{"formula": "BaMnFeP2(100) surface", "sg": "I-4m2", "case": "3.8 Å thick", "xc": "r2SCAN+rVV10", "remark": "doubtful: it includes the strain energy of another functional's geometry", "surface energy γ [J/m2]": 1.00}
{"formula": "Zr2PdAl", "sg": "P4/mmm", "case": "Hf_Zr, 1 out of 16", "xc": "optB88-vdW", "remark": "doubtful: it includes the strain energy of another functional's geometry", "substitutional energy [eV]": 0.12}
{"formula": "Pb7Se4Te3", "sg": "Immm", "case": "V_Se⁰ (site 1 of 2), 28-site supercell", "xc": "r2SCAN", "average outward relaxation of the first-neighbor shell around the defect [Å]": -0.057, "largest displacement of a host atom [Å]": 0.116}
{"formula": "RuPtGa2", "sg": "P4/mmm", "case": "V_Ru⁰, 32-site supercell", "xc": "r2SCAN", "DOS within ~0.4 eV of EF [states/eV per atom]": 0.266}
{"formula": "La3MoO6", "sg": "R-3", "case": "V_O⁰ (next to 1 Mo), 40-site supercell", "xc": "HSE06", "remark": "not the ground state; doubtful: the result may have an error that comes from the set-up or the analysis", "average outward relaxation of the first-neighbor shell around the defect [Å]": -0.123}
{"formula": "Y4SeS3Te2", "sg": "C2", "xc": "r2SCAN", "bulk modulus B [GPa]": 49}
{"formula": "YCo2In", "sg": "Pmma", "case": "Ag substituting for In, 1 in 8", "xc": "PET-OMat-S (machine-learned potential)", "substitutional energy [eV]": 0.20}
{"formula": "PdAl6Ge2", "sg": "P31m", "case": "neutral Ge vacancy, 27-atom cell", "xc": "rVV10", "DOS within ~0.4 eV of EF [states/eV per atom]": 0.297}
{"formula": "AgBS2", "sg": "C2/c", "case": "(001) surface, 11.6 Å film", "xc": "BEEF-vdW", "VBM depth below vacuum [eV]": 6.25}
{"formula": "TaSi(001) surface", "sg": "P213", "case": "7.5 Å thick", "xc": "r2SCAN", "DOS within ~0.2 eV of EF [states/eV per atom]": 0.445}
{"formula": "Mg3BN3", "sg": "P4/mmm", "xc": "PBEsol", "threshold energy for strong absorption (10 per micrometer) [eV]": 3.280, "R(589 nm) [%]": 16.04, "refractive index at 589 nm": 2.329, "extinction coefficient k at 589 nm": 0.114, "refractive index at 193 nm": 2.411, "extinction coefficient k at 193 nm": 1.024}
{"formula": "FrLuS2", "sg": "R-3m", "case": "(11-20) surface, 4.0 Å film", "xc": "r2SCAN+SOC", "VBM depth below vacuum [eV]": 5.14}
{"formula": "SrCaSb", "sg": "I4/mmm", "xc": "MACE-MPA-0 (machine-learned potential)", "lowest optical phonon frequency at Γ (imaginary shown as negative) [cm-1]": 59.75}
{"formula": "Ba3Pd3Ga2SiGe6", "sg": "Fmm2", "xc": "PET-OMAD-S (machine-learned potential)", "average volume per atom [Å³ per atom]": 21.0}
{"formula": "Ba2HfSe4(100) surface", "sg": "I4/mmm", "case": "10.2 Å thick", "xc": "r2SCAN", "surface energy γ [J/m2]": 0.40}
{"formula": "RbMgSb(100) surface", "sg": "P4/nmm", "case": "7.3 Å thick", "xc": "r2SCAN", "computed direct band gap [eV]": 1.158}